Simulation summary

crystal; system; functional; remark; result
neutral aqueous hydrolysis of the Si–O linkage in a Si(NH2)(OH)2-OSiH3 cluster representing silicon oxynitride; microsolvated by 3 additional waters, in pure water, associative channel; LC-ωPBE-D3(BJ)/SMD//B3LYP-D4; "this method missed its lab check; the change with temperature is unreliable; probably overstates the barrier, as another protonated group would leave first"; "log10(k_Eyring/s⁻¹) per bond at 80 °C in pure water 2.4; log10(k_Eyring/s⁻¹) per bond at 160 °C in pure water 2.9"
Si–O scission by OH⁻(aq) in Si(OH)3-OPO(OH)2 (PSG cluster model); 3 additional explicit water molecules, 1 M etchant, associative mechanism; LC-ωPBE-D3(BJ)/SMD//B3LYP-D4; "this method missed its lab check; the change with temperature is unreliable"; log10 of the reaction rate per bond in 1/s from the Eyring equation at 80 °C with 1 M etchant 6.0
the aqueous oxidation of the Si-Si bond of Si(OH)2F-SiH3 (a cluster model of silicon) by HO2⁻; 3 further explicit waters, etchant at 1 mol/L, multistep oxidation; ωB97M-V/C-PCM//B3LYP-D4; "this method missed its lab check; the change with temperature is unreliable"; log10 of the reaction rate per bond in 1/s from the Eyring equation at 80 °C with 1 M etchant 6.9
Si–Si cleavage step in silicon wet etching by aqueous HO2⁻ (cluster model Si(SiH3)F2-SiH3, no O–O cleavage); 3 additional explicit water molecules, 1 M etchant, associative mechanism; LC-ωPBE-D3(BJ)/SMD//B3LYP-D4; "this method missed its lab check; the change with temperature is unreliable; rough, as its top isn't a saddle"; log10 of the reaction rate per bond in 1/s from the Eyring equation at 80 °C with 1 M etchant 1.9
aqueous cleavage of the Si-Si bond of SiH(OSiH3)(SiH3)-SiH3 (a cluster model of silicon's native oxide) by water; microsolvated by 3 additional waters, in pure water, associative channel; ωB97M-V/C-PCM//B3LYP-D4; "this method missed its lab check; the change with temperature is unreliable"; "log10(k_Eyring/s⁻¹) per bond at 80 °C in pure water -6.0; log10(k_Eyring/s⁻¹) per bond at 160 °C in pure water -4.0"
the aqueous cleavage of the Si-O bond of SiF3-OSi(OH)2F (a cluster model of SiO2) by HF; 3 further explicit waters, etchant at 1 mol/L, associative path; r²SCAN-D4/SMD//B3LYP-D4; "this method missed its lab check; the change with temperature is unreliable"; log10 of the reaction rate per bond in 1/s from the Eyring equation at 80 °C with 1 M etchant 8.9
the aqueous cleavage of the Si-N bond of Si(NHSiH3)3-NH2 (a cluster model of silicon nitride) by H2F3⁻; 3 further explicit waters, etchant at 1 mol/L, associative path; LC-ωPBE-D3(BJ)/SMD//B3LYP-D4; "this method missed its lab check; the change with temperature is unreliable; ωB97M-V's Si-N barriers are far below those from measured etch rates"; log10 of the reaction rate per bond in 1/s from the Eyring equation at 80 °C with 1 M etchant 7.2
Ge–S bond cleavage in GeH2(OH)-SGeH3 (a cluster model of GeS2) by HF in aqueous solution; 3 additional explicit water molecules, 1 M etchant, associative mechanism; LC-ωPBE-D3(BJ)/SMD//B3LYP-D4; "this method missed its lab check; the change with temperature is unreliable"; log10 of the reaction rate per bond in 1/s from the Eyring equation at 80 °C with 1 M etchant 0.9
Si–Ge oxidation by H2O2(aq) in SiGe modeled as the SiF3-GeH3 cluster; with 3 extra water molecules treated explicitly, 1 mol L⁻¹ etchant, oxidation via a multistep mechanism; ωB97M-V/C-PCM//B3LYP-D4; "this method missed its lab check; the change with temperature is unreliable; ωB97M-V's barriers for Ge and SiGe are far above those from measured etch rates"; log10 of the reaction rate per bond in 1/s from the Eyring equation at 80 °C with 1 M etchant 1.2
aqueous cleavage of the Si-O bond of Si(OH)-O at a corner of the prism Si6O9, on the edge between its two triangles, whose other corners bear H (a cluster model of SiO2) by H3PO4; 3 additional explicit water molecules, 1 M etchant, associative mechanism; ωB97M-V/C-PCM//B3LYP-D4; "this method missed its lab check; the change with temperature is unreliable"; "log10 of the reaction rate per bond in 1/s from the Eyring equation at 80 °C with 1 M etchant -1.7; log10 of the reaction rate per bond in 1/s from the Eyring equation at 160 °C with 1 M etchant -1.0"
aqueous cleavage of the Ga-O bond of Ga(OH)2(H2O)-OSn(OH)3 (a cluster model of an oxide of In, Ga, Zn or Sn, such as IGZO or ITO) by H2O2 (keeping its O-O bond); explicit solvation by 3 further H2O, 1 mol dm⁻³ etchant, mechanism in which the metal first coordinates the new ligand; LC-ωPBE-D3(BJ)/SMD//B3LYP-D4; "this method missed its lab check; the change with temperature is unreliable; the metal has fewer neighbors than in many solids, so may react far more easily than its film; the metal may hold too few waters; ωB97M-V's barriers on metals are below measured ones; forms with a further bridge, which can be much lower, were left out"; log10 of the reaction rate per bond in 1/s from the Eyring equation at 80 °C with 1 M etchant 3.8
aqueous oxidation of the Si-Si bond of SiH2(OH)-Si(SiH3)(GeH3)2 (a cluster model of SiGe) by HO2⁻; with 3 extra water molecules treated explicitly, 1 mol L⁻¹ etchant, oxidation via a multistep mechanism; LC-ωPBE-D3(BJ)/SMD//B3LYP-D4; "this method missed its lab check; the change with temperature is unreliable"; log10 of the reaction rate per bond in 1/s from the Eyring equation at 80 °C with 1 M etchant 3.7